TaNbC2 (C2/m), +1.6% uniaxial strain along [001], other dimensions held by PET-OMat-S (machine-learned potential) => elastic strain energy 4.488 meV atom⁻¹, σ$_{uniaxial}$ (tensile > 0) 7.794 GPa
SnPtS$_{4}$ (P2/m, monoclinic), +2% biaxial (100) strain at constant perpendicular cell length by DFT-LDA (remark: doubtful: it includes the strain energy of another functional's geometry) => elastic strain energy 19.43 meV atom⁻¹
Mo4AlC3 (P63/mmc), -3% uniaxial strain along [11-20] by r²SCAN (remark: doubtful) => elastic strain energy 9.498 meV atom⁻¹
SnCuPF (P4/mmm, tetragonal), +1.5% [001]/[100] shear strain by PET-MAD-S 1.6 (machine-learned potential) => elastic strain energy 0.223 meV atom⁻¹, tangential stress 0.276 GPa
TiCu (P4/nmm, tetragonal), under biaxial strain of -1.5% in the (001) plane by EAM (force field) => elastic strain energy 1.584 meV atom⁻¹, mean in-plane stress (negative in compression) -1.112 GPa
HfMoN$_{2}$ (P$\bar{6}$m2, hexagonal), under biaxial strain of -2% in the (0001) plane by PET-MAD-S 1.6 (machine-learned potential) => elastic strain energy 16.78 meV atom⁻¹, mean in-plane stress (negative in compression) -12.94 GPa
BST50 (Imm2, orthorhombic), under biaxial strain of +0.75% in the (001) plane by MACE-MPA-0 (machine-learned potential) => elastic strain energy 1.446 meV atom⁻¹, mean in-plane stress (negative in compression) 2.355 GPa
θ-CuGa2 (P4/mmm), +0.5% uniaxial strain along [110] by CHGNet 0.3.0 (machine-learned potential) => elastic strain energy 0.041 meV atom⁻¹, σ$_{uniaxial}$ (tensile > 0) 0.154 GPa
Tl$_{2}$TaNbO$_{6}$ (P4/mmm, tetragonal), +1% uniaxial strain parallel to [110] by GGA-PBEsol => elastic strain energy 0.930 meV atom⁻¹, σ$_{uniaxial}$ (tensile > 0) 2.456 GPa
Ag$_{4}$Cu$_{3}$Al (Pmm2, orthorhombic), +3% biaxial (100) strain at constant perpendicular cell length by CHGNet 0.3.0 (machine-learned potential) => elastic strain energy 17.67 meV atom⁻¹, mean in-plane stress (negative in compression) 5.396 GPa
Cd6S3Se2Te (P3m1), +0.75% biaxial strain in the (0001) plane by SevenNet-l3i5 (machine-learned potential) => elastic strain energy 0.747 meV atom⁻¹, mean in-plane stress (negative in compression) 0.551 GPa
AgInCr$_{2}$O$_{8}$ (I$\bar{4}$, tetragonal), under biaxial strain of -0.8% in the (001) plane by PET-OMAD-S (machine-learned potential) => elastic strain energy 0.683 meV atom⁻¹, mean in-plane stress (negative in compression) -1.223 GPa
Li2InPb (Fm-3m), +3% biaxial strain in the (001) plane, other dimensions held by r²SCAN => elastic strain energy 6.929 meV atom⁻¹, mean in-plane stress (negative in compression) 1.879 GPa
In5P2As2Sb (Imm2), -3% biaxial strain in the (001) plane by PET-OMAD-S+D3(BJ) (machine-learned potential) => elastic strain energy 10.44 meV atom⁻¹, mean in-plane stress (negative in compression) -2.105 GPa
NiCu$_{3}$ (R$\bar{3}$m, rhombohedral), under biaxial strain of -0.5% in the (0001) plane by CHGNet 0.3.0 (machine-learned potential) => elastic strain energy 0.498 meV atom⁻¹, mean in-plane stress (negative in compression) -1.339 GPa
BaCaSn$_{2}$O$_{6}$ (P4/mmm, tetragonal), under biaxial strain of -2.4% in the (001) plane by MACE-MPA-0 (machine-learned potential) => elastic strain energy 16.74 meV atom⁻¹, mean in-plane stress (negative in compression) -8.403 GPa
Co$_{3}$Ir (Pmm2, orthorhombic), under biaxial strain of +1% in the (001) plane by SevenNet-0 (machine-learned potential) => elastic strain energy 1.640 meV atom⁻¹, mean in-plane stress (negative in compression) 2.253 GPa
δ′-Ti2N (I41/amd), +1.5% biaxial strain in the (001) plane by optB88-vdW (remark: doubtful: it includes the strain energy of another functional's geometry) => elastic strain energy -4.335 meV atom⁻¹
zirconium nitride (P6$_{3}$/mmc, hexagonal), -1% uniaxial strain parallel to [0001] by SevenNet-0 (machine-learned potential) => elastic strain energy 1.661 meV atom⁻¹, σ$_{uniaxial}$ (tensile > 0) -4.194 GPa
CdInGaSe$_{4}$ (I$\bar{4}$, tetragonal), under biaxial strain of -1.5% in the (110) plane by PET-OMat-S (machine-learned potential) => elastic strain energy 2.644 meV atom⁻¹, mean in-plane stress (negative in compression) -1.011 GPa
Ga$_{2}$AlAs$_{2}$Sb (Cm, monoclinic), -2.25% uniaxial strain parallel to [001] by PET-OMAD-S+D3(BJ) (machine-learned potential) => elastic strain energy 2.226 meV atom⁻¹, σ$_{uniaxial}$ (tensile > 0) -1.293 GPa
marcasite-type ruthenium diantimonide, +2.4% biaxial (001) strain at constant perpendicular cell length by vdW-DF-C09 => elastic strain energy 26.16 meV atom⁻¹, mean in-plane stress (negative in compression) 7.532 GPa
RuFe$_{6}$ (C2/m, monoclinic), +3% [010] uniaxial strain, lateral dimensions fixed by PET-OMat-S (machine-learned potential) => elastic strain energy 8.222 meV atom⁻¹, σ$_{uniaxial}$ (tensile > 0) 7.252 GPa
In$_{4}$SbBi$_{3}$ (Pmma, orthorhombic), +2.25% [100]/[001] shear strain by WC (remark: doubtful) => elastic strain energy 0.553 meV atom⁻¹
yttrium scandate (P6$_{3}$/mmc, hexagonal), +1.6% uniaxial strain parallel to [1$\bar{1}$00] by GGA-PBE => elastic strain energy 1.782 meV atom⁻¹, σ$_{uniaxial}$ (tensile > 0) 2.726 GPa
Nb$_{2}$SSe$_{3}$ (P$\bar{6}$m2, hexagonal), under biaxial strain of +1% in the (0001) plane by PBE+D3(BJ) => elastic strain energy 2.583 meV atom⁻¹, mean in-plane stress (negative in compression) 1.923 GPa
AlIn$_{3}$O$_{6}$ (R3, rhombohedral), under biaxial strain of -1.6% in the (11$\bar{2}$0) plane by GGA-PBE => elastic strain energy 5.521 meV atom⁻¹, mean in-plane stress (negative in compression) -4.450 GPa
infinite-layer CaCoO$_{2}$ (P4/mmm, tetragonal), +2% [100] uniaxial strain, lateral dimensions fixed by PET-OMat-S (machine-learned potential) => elastic strain energy 3.150 meV atom⁻¹, σ$_{uniaxial}$ (tensile > 0) 3.942 GPa
PbCdSSe (R3m, rhombohedral), -1% uniaxial strain parallel to [0001] by MACE-MPA-0 (machine-learned potential) => elastic strain energy 0.403 meV atom⁻¹, σ$_{uniaxial}$ (tensile > 0) -0.510 GPa
CePd2Si2 (I4/mmm), -1.6% biaxial strain in the (001) plane by PET-OMat-S (machine-learned potential) => elastic strain energy 3.817 meV atom⁻¹, mean in-plane stress (negative in compression) -2.321 GPa
Ta$_{4}$Nb$_{2}$N$_{3}$ (Cm, monoclinic), under biaxial strain of -1% in the (001) plane by GGA-PBEsol (remark: doubtful) => elastic strain energy 3.708 meV atom⁻¹
hexagonal BaVSe$_{3}$ (P6$_{3}$/mmc, hexagonal), under biaxial strain of -3% in the (0001) plane by MACE-MPA-0 (machine-learned potential) => elastic strain energy 12.16 meV atom⁻¹, mean in-plane stress (negative in compression) -2.797 GPa